Crystal, Space group, System, Method, Volume [Å³/atom]
WNi2, Immm, -, HSE06 hybrid DFT, 12.0
monoclinic SnFe2I6, "C2/m, monoclinic", -, rVV10, 35.4
hexagonal Hf2Al, "P63/mmc, hexagonal", -, PET-MAD-S 1.6 (machine-learned potential), 19.7
orthorhombic Hg3Se2Te, "Pmm2, orthorhombic", -, r2SCAN meta-GGA, 31.5
rhombohedral MgZn4S3Se2, "R3m, rhombohedral", -, r2SCAN meta-GGA, 21.4
Mg2SeS, P-4m2, 1 + 1 superlattice, DFT (PBEsol), 24.3
monoclinic Hf2Zr2Se4STe3, "Pm, monoclinic", -, optPBE-vdW, 28.5
tetragonal Mg2Cd3Te5, "I-4m2, tetragonal", -, DFT-LDA, 32.7